At the r2SCAN meta-GGA level, interstitial Pt in alpha-Al2O3 (space group R-3c) (net spin 0 μB at charge +4 and 1 μB at charge +3) (remark: the same atoms are lower as another defect; an unsure charge correction; this method missed its lab check) shows a charge-state transition level (3+/4+) referenced to the VBM of 1.40 eV and a charge-state transition level (3+/4+) under the CBM of 5.75 eV.
At the PBEsol on r2SCAN geometries level, Ni_i in amorphous Al2SiO5 (mean over cells' lowest sites) (remark: not checked against measurements; a learned potential made the glass; inside a band) shows a charge-state transition level (2+/3+) referenced to the VBM of -0.76 eV.
According to HSE06 hybrid DFT, interstitial W in monoclinic HfO2 (space group P21/c) (net spin 0 μB at charge 0 and 1 μB at charge -1) (remark: the spin is unsure) has a charge-state transition level (−/0) referenced to the VBM of 5.07 eV and a charge-state transition level (−/0) under the CBM of 0.65 eV.
According to HSE06 hybrid DFT, Ir substituting for Sc in cubic Sc2O3 (space group No. 206) (on the 8a site with 6 O neighbours at a mean 2.12 Å) (remark: spin-orbit coupling matters here, and is left out; less sure for a partly filled d or f shell; the host's gap may be too narrow) has a charge-state transition level (−/0) referenced to the VBM of 4.86 eV, a charge-state transition level (−/0) under the CBM of 0.85 eV, a charge-state transition level (3−/−) referenced to the VBM of 4.89 eV, a charge-state transition level (3−/−) under the CBM of 0.83 eV, a charge-state transition level (4−/3−) referenced to the VBM of 4.96 eV and a charge-state transition level (4−/3−) under the CBM of 0.75 eV.
According to HSE06 hybrid DFT, Si at an interstitial site in tetragonal ordered Ga0.5Al0.5Sb (space group No. 115) (an ordered alloy) (remark: a lower state may be missing; spin-orbit coupling matters here, and is left out; a charge may not be stable; this method missed its lab check) has a charge-state transition level (−/0) referenced to the VBM of 1.04 eV and a charge-state transition level (−/0) under the CBM of 0.06 eV.
According to DD-RSH-CAM, Mn at an interstitial site in FeSi-type RuSi (remark: an unsure finite-size correction; a lower state may be missing; spin-orbit coupling matters here, and is left out; less sure for a partly filled d or f shell; a charge may not be stable; this method missed its lab check) has a charge-state transition level (+/2+) referenced to the VBM of 0.17 eV, a charge-state transition level (+/2+) under the CBM of 0.29 eV, a charge-state transition level (0/+) referenced to the VBM of 0.21 eV, a charge-state transition level (0/+) under the CBM of 0.26 eV, a charge-state transition level (−/0) referenced to the VBM of 0.24 eV and a charge-state transition level (−/0) under the CBM of 0.23 eV.
According to r2SCAN meta-GGA, Mg substituting for Zr neighboring C substituting for O in monoclinic ZrO2 (in its lowest form at each charge) (remark: its two charges lie on unlike sites or axes; not checked against measurements) has a charge-state transition level (0/2+) referenced to the VBM of 2.72 eV, a pressure coefficient of the (+2/0) transition level relative to the valence band maximum of 9 meV/GPa and a pressure coefficient of EC − ε(+2/0) of -8 meV/GPa.
According to HSE06 hybrid DFT, an O interstitial in hexagonal La2O3 (space group No. 164) (net spin 0 μB at charge 0 and 1 μB at charge -1, in a metastable form at charge -1) (remark: one charge is never the lowest (negative U); the host itself traps this carrier about as well) has a charge-state transition level (−/0) referenced to the VBM of 4.96 eV and a charge-state transition level (−/0) under the CBM of 0.28 eV.
According to r2SCAN meta-GGA, an additional Pb atom in organosilicate glass (SiCOH) with a 25% fraction of CH2 bridging groups (mean over cells' lowest sites) (remark: not checked against measurements; the glass is a bond-switching model) has a charge-state transition level (+/2+) referenced to the VBM of 1.53 eV and a charge-state transition level (0/+) referenced to the VBM of 2.51 eV.
According to G₀W₀@r2SCAN + r2SCAN relaxation energies, C at an interstitial site in monoclinic Al7BN8 (space group No. 8) (an ordered alloy) (remark: a lower state may be missing; the host's gap may be too narrow; not converged with the cell's size; not checked against measurements) has a charge-state transition level (+/2+) referenced to the VBM of 2.76 eV and a charge-state transition level (0/+) referenced to the VBM of 2.98 eV.
According to HSE06 hybrid DFT, W substituting for Hf neighboring Sr substituting for Hf in ordered Hf0.5Zr0.5O2 (space group No. 7) (an ordered alloy, in its lowest form at each charge) (remark: not checked against measurements) has a charge-state transition level (−/0) referenced to the VBM of 3.44 eV, a pressure coefficient of the (0/-1) transition level relative to the valence band maximum of 3 meV/GPa and a pressure coefficient of EC − ε(0/-1) of 8 meV/GPa.
At the HSE06 hybrid DFT level, Sn substituting for B in cubic BAs (space group No. 216) (in its lowest form at each charge) (remark: one charge would lose its carrier to a band; not checked against measurements) shows a charge-state transition level (0/+) referenced to the VBM of 1.85 eV, a pressure coefficient of the (+1/0) transition level relative to the valence band maximum of -6 meV/GPa and a pressure coefficient of EC − ε(+1/0) of -1 meV/GPa.
At the HSE06 hybrid DFT level, H at an interstitial site neighboring Fe substituting for Ga in α-GaN (net spin 5 μB at charge +1 and 4 μB at charge 0, in a metastable form at charge +1) shows a charge-state transition level (0/+) referenced to the VBM of 1.07 eV and a charge-state transition level (0/+) under the CBM of 2.14 eV.
According to DD-RSH-CAM, Pt substituting for Ga in monoclinic ordered Ga0.125Al0.875N (space group No. 8) (an ordered alloy) (remark: spin-orbit coupling matters here, and is left out; less sure for a partly filled d or f shell) has a charge-state transition level (+/2+) referenced to the VBM of 0.96 eV, a charge-state transition level (+/2+) under the CBM of 5.03 eV, a charge-state transition level (0/+) referenced to the VBM of 1.89 eV, a charge-state transition level (0/+) under the CBM of 4.10 eV, a charge-state transition level (−/0) referenced to the VBM of 3.35 eV and a charge-state transition level (−/0) under the CBM of 2.64 eV.
According to r2SCAN+rVV10 on r2SCAN geometries, an interstitial Bi atom in porous organosilicate glass (SiCOH) with two methyls per three Si atoms (mean over cells' lowest sites) (remark: not checked against measurements; the glass is a bond-switching model) has a charge-state transition level (+/2+) referenced to the VBM of 0.82 eV, a charge-state transition level (0/+) referenced to the VBM of 2.46 eV and a charge-state transition level (−/0) referenced to the VBM of 5.00 eV.
At the HSE06 hybrid DFT level, S on As's site in free-standing monolayer arsenene (buckled honeycomb) (remark: such values missed their lab check) shows a charge-state transition level (0/+) referenced to the VBM of 0.86 eV, a charge-state transition level (0/+) under the CBM of 1.42 eV, a (+1/0) charge transition level relative to the vacuum level of -5.00 eV, a charge-state transition level (−/0) referenced to the VBM of 1.86 eV, a charge-state transition level (−/0) under the CBM of 0.41 eV and a (0/-1) charge transition level relative to the vacuum level of -3.99 eV.